ScMnRuSi<sub>2</sub> (I-4m2, no. 119)
functional: r²SCAN
d<sub>NN</sub>(Si–Si): 2.34 angstrom
shortest Mn–Si distance: 2.38 angstrom
shortest Ru–Si distance: 2.38 angstrom
shortest Sc–Si distance: 2.98 angstrom

Ba<sub>3</sub>Pd<sub>4</sub>Sn<sub>4</sub> (Immm, no. 71)
functional: r²SCAN
ε<sub>2</sub> at 3 eV excluding the intraband (Drude) term: 5.1
ε<sub>2</sub> at 5 eV excluding the intraband (Drude) term: 5.1